Y2CaS4 (space group Pnma), hole transport by r²SCAN + SOC → highest power factor over relaxation time (300 K) 5.6 ×10¹⁰ W/(m K² s), highest power factor over relaxation time (600 K) 12 ×10¹⁰ W/(m K² s), highest power factor over relaxation time (900 K) 17 ×10¹⁰ W/(m K² s)
CaBiCuS3 (space group P21/m) by r2SCAN → rms displacement along one axis at 0 K (Ca) 0.056 Å, rms displacement along one axis at 0 K (Bi) 0.036 Å, rms displacement along one axis at 0 K (Cu) 0.056 Å, rms displacement along one axis at 0 K (S) 0.054 Å
PbCaBa (space group Pnma), electrons as charge carriers by r²SCAN + SOC (remark: The undoped crystal's own electrons and holes change the coefficient by 10 μV/K or more up to 10¹⁹ per cm³ at 600 K and up to 10²⁰ at 900 K, and the second set's often at heavier doping and lower temperature too. Those values hang on the gap, and on giving electrons and holes the same relaxation time. r2SCAN usually makes a gap too narrow. HSE06 gives these bands a gap of 0.38 eV) → Seebeck coefficient at 300 K (doping 1e+18 per cm³) -377 μV/K, Seebeck coefficient at 300 K (doping 1e+19 per cm³) -189 μV/K, Seebeck coefficient at 300 K (doping 1e+20 per cm³) -61 μV/K, Seebeck coefficient at 300 K (doping 1e+21 per cm³) -51 μV/K
NiAs-type AlAs (space group P63/mmc), at 300 K by r2SCAN (remark: metallic, and in good metals electrons carry most of the heat; the lattice part leaves out scattering by electrons, so may be too high) → electronic thermal conductivity by Wiedemann Franz at 300 K 19 W/(m K), lattice thermal conductivity (a) 3.8 W/(m K), lattice thermal conductivity (b) 3.8 W/(m K), lattice thermal conductivity (c) 5.9 W/(m K); vs measured: AlAs (zincblende, F-43m): thermal conductivity 0.8 W/(cm K), thermal conductivity 0.91 W/(cm K) (300 K)